Within DFT-r2SCAN, the 121Sb Mössbauer spectrum of Cu1 F7 Sb1 [Imma] is found to have a Sb Mössbauer shift δ (w.r.t. InSb) of 9.73 mm/s, a quadrupole coupling eQV_zz at the Sb site of 5.51 mm/s, a Sb-site Vzz of -12.6 ×10²¹ V/m² and a quadrupole asymmetry parameter for antimony of 0.27.

The 121Sb Mössbauer spectrum of Cs1 Ir1 Rh1 Sb2 [I-4m2] was studied in r²SCAN+rVV10, where its Sb Mössbauer shift δ (w.r.t. InSb) equals 0.63 mm/s, its quadrupole coupling eQV_zz at the Sb site equals 4.25 mm/s, its Sb-site Vzz equals -9.70 ×10²¹ V/m² and its quadrupole asymmetry parameter for antimony equals 0.10.

Within r²SCAN+rVV10, the 121Sb Mössbauer spectrum of Al1 Sb1 Te3 [P2_1/m] is found to have a Sb Mössbauer shift δ (w.r.t. InSb) of -6.36 mm/s, a quadrupole coupling eQV_zz at the Sb site of -2.17 mm/s, a Sb-site Vzz of 4.95 ×10²¹ V/m² and a quadrupole asymmetry parameter for antimony of 0.23.

Within r²SCAN+rVV10, the 121Sb Mössbauer spectrum of CuSbS2 [P-1] is found to have a Sb Mössbauer shift δ (w.r.t. InSb) of -5.01 mm/s, a quadrupole coupling eQV_zz at the Sb site of 9.08 mm/s, a Sb-site Vzz of -20.7 ×10²¹ V/m² and a quadrupole asymmetry parameter for antimony of 0.41.

Within DFT-r2SCAN, the 121Sb Mössbauer spectrum of Ag6SbAsS6 [R3] is found to have a Sb Mössbauer shift δ (w.r.t. InSb) of -3.90 mm/s, a quadrupole coupling eQV_zz at the Sb site of 10.07 mm/s, a Sb-site Vzz of -23.0 ×10²¹ V/m² and a quadrupole asymmetry parameter for antimony of 0.00.

Within r²SCAN+rVV10, the 121Sb Mössbauer spectrum of O1 Pu1 Sb1 Se2 [P4/nmm] is found to have a Sb Mössbauer shift δ (w.r.t. InSb) of -5.57 mm/s and a quadrupole coupling eQV_zz at the Sb site of 0.80 mm/s.

Within DFT-r2SCAN, the 121Sb Mössbauer spectrum of Ni9SnSb2 [P4/mmm] is found to have a Sb Mössbauer shift δ (w.r.t. InSb) of 3.02 mm/s, a quadrupole coupling eQV_zz at the Sb site of -0.17 mm/s, a Sb-site Vzz of 0.40 ×10²¹ V/m² and a quadrupole asymmetry parameter for antimony of 0.00.

The 121Sb Mössbauer spectrum of Cu2 Na1 Sb2 Y1 [P-3m1] was studied in DFT-r2SCAN, where its Sb Mössbauer shift δ (w.r.t. InSb) equals 1.88 mm/s, its quadrupole coupling eQV_zz at the Sb site equals 2.96 mm/s, its Sb-site Vzz equals -6.74 ×10²¹ V/m² and its quadrupole asymmetry parameter for antimony equals 0.00.

The 121Sb Mössbauer spectrum of Zn2MnSbO6 [P1] was studied in DFT-r2SCAN, where its Sb Mössbauer shift δ (w.r.t. InSb) equals 7.67 mm/s, its quadrupole coupling eQV_zz at the Sb site equals 3.91 mm/s, its Sb-site Vzz equals -8.92 ×10²¹ V/m² and its quadrupole asymmetry parameter for antimony equals 0.11.

Within DFT-r2SCAN, the 121Sb Mössbauer spectrum of Fe4 Ni15 Sb1 [P4/mmm] is found to have a Sb Mössbauer shift δ (w.r.t. InSb) of 2.95 mm/s, a quadrupole coupling eQV_zz at the Sb site of -2.93 mm/s, a Sb-site Vzz of 6.68 ×10²¹ V/m² and a quadrupole asymmetry parameter for antimony of 0.00.

Within r²SCAN+rVV10, the 121Sb Mössbauer spectrum of BiSb [P2/m] is found to have a Sb Mössbauer shift δ (w.r.t. InSb) of -2.30 mm/s, a quadrupole coupling eQV_zz at the Sb site of 3.11 mm/s, a Sb-site Vzz of -7.10 ×10²¹ V/m² and a quadrupole asymmetry parameter for antimony of 0.82.

The 121Sb Mössbauer spectrum of Sb1 Sn5 Te4 [I4/mmm] was studied in r²SCAN+rVV10, where its Sb Mössbauer shift δ (w.r.t. InSb) equals -1.03 mm/s, its quadrupole coupling eQV_zz at the Sb site equals 4.47 mm/s, its Sb-site Vzz equals -10.2 ×10²¹ V/m² and its quadrupole asymmetry parameter for antimony equals 0.00.

Within r²SCAN+rVV10, the 121Sb Mössbauer spectrum of Ag1 Sb1 Se4 Tl2 [C2] is found to have a Sb Mössbauer shift δ (w.r.t. InSb) of 0.86 mm/s, a quadrupole coupling eQV_zz at the Sb site of -0.28 mm/s, a Sb-site Vzz of 0.64 ×10²¹ V/m² and a quadrupole asymmetry parameter for antimony of 0.57.

The 121Sb Mössbauer spectrum of Sb1 Se6 Sn3 [P2_1/m] was studied in r²SCAN+rVV10, where its Sb Mössbauer shift δ (w.r.t. InSb) equals -7.05 mm/s, its quadrupole coupling eQV_zz at the Sb site equals -1.18 mm/s, its Sb-site Vzz equals 2.70 ×10²¹ V/m² and its quadrupole asymmetry parameter for antimony equals 0.80.

Within r²SCAN+rVV10, the 121Sb Mössbauer spectrum of Bi7 Sb1 [Cm] is found to have a Sb Mössbauer shift δ (w.r.t. InSb) of -2.24 mm/s, a quadrupole coupling eQV_zz at the Sb site of 2.88 mm/s, a Sb-site Vzz of -6.57 ×10²¹ V/m² and a quadrupole asymmetry parameter for antimony of 0.26.

The 121Sb Mössbauer spectrum of K2 Sb1 Se4 Y1 [P2/m] was studied in r²SCAN+rVV10, where its Sb Mössbauer shift δ (w.r.t. InSb) equals -8.34 mm/s, its quadrupole coupling eQV_zz at the Sb site equals -0.83 mm/s, its Sb-site Vzz equals 1.88 ×10²¹ V/m² and its quadrupole asymmetry parameter for antimony equals 0.65.

The 121Sb Mössbauer spectrum of Bi1 Fe1 O6 Sb1 [P312] was studied in DFT-r2SCAN, where its Sb Mössbauer shift δ (w.r.t. InSb) equals 7.80 mm/s, its quadrupole coupling eQV_zz at the Sb site equals -1.52 mm/s, its Sb-site Vzz equals 3.46 ×10²¹ V/m² and its quadrupole asymmetry parameter for antimony equals 0.00.

The 121Sb Mössbauer spectrum of Ba8 Br4 P3 Sb1 [R-3m] was studied in r²SCAN+rVV10, where its Sb Mössbauer shift δ (w.r.t. InSb) equals 1.16 mm/s, its quadrupole coupling eQV_zz at the Sb site equals -2.31 mm/s, its Sb-site Vzz equals 5.27 ×10²¹ V/m² and its quadrupole asymmetry parameter for antimony equals 0.00.

The 121Sb Mössbauer spectrum of Au4 Ba1 Sb4 [P4_2/n] was studied in r²SCAN+rVV10, where its Sb Mössbauer shift δ (w.r.t. InSb) equals -1.87 mm/s, its quadrupole coupling eQV_zz at the Sb site equals 12.33 mm/s, its Sb-site Vzz equals -28.1 ×10²¹ V/m² and its quadrupole asymmetry parameter for antimony equals 0.58.

The 121Sb Mössbauer spectrum of Ga1 Hf2 Pt2 Sb1 [I-42d] was studied in DFT-r2SCAN, where its Sb Mössbauer shift δ (w.r.t. InSb) equals 2.36 mm/s, its quadrupole coupling eQV_zz at the Sb site equals -0.71 mm/s, its Sb-site Vzz equals 1.63 ×10²¹ V/m² and its quadrupole asymmetry parameter for antimony equals 0.00.

Within r²SCAN+rVV10, the 121Sb Mössbauer spectrum of IrSbSe4 [C2/m] is found to have a Sb Mössbauer shift δ (w.r.t. InSb) of -0.63 mm/s, a quadrupole coupling eQV_zz at the Sb site of 4.21 mm/s, a Sb-site Vzz of -9.60 ×10²¹ V/m² and a quadrupole asymmetry parameter for antimony of 0.57.

The 121Sb Mössbauer spectrum of Sb2 Y1 Zr1 [R-3m] was studied in r²SCAN+rVV10, where its Sb Mössbauer shift δ (w.r.t. InSb) equals 1.57 mm/s, its quadrupole coupling eQV_zz at the Sb site equals 0.42 mm/s, its Sb-site Vzz equals -0.96 ×10²¹ V/m² and its quadrupole asymmetry parameter for antimony equals 0.00.

Within r²SCAN+rVV10, the 121Sb Mössbauer spectrum of La1 Rh1 Sb1 [P6_3/mmc] is found to have a Sb Mössbauer shift δ (w.r.t. InSb) of 1.89 mm/s and a quadrupole coupling eQV_zz at the Sb site of 0.33 mm/s.

The 121Sb Mössbauer spectrum of Cr1 O8 Sb1 Sc2 [Cmmm] was studied in DFT-r2SCAN, where its Sb Mössbauer shift δ (w.r.t. InSb) equals 7.94 mm/s, its quadrupole coupling eQV_zz at the Sb site equals -4.61 mm/s, its Sb-site Vzz equals 10.5 ×10²¹ V/m² and its quadrupole asymmetry parameter for antimony equals 0.57.